Calculated properties

With r2SCAN+rVV10, we obtain for Ge₂Se₅Si₃ (C2/m) a density of 3.88 g/cm³, an energy above competing phases of 154 meV/atom, a cohesive energy of 3.83 eV/atom and a states at Fermi level of 0.03 per eV per atom.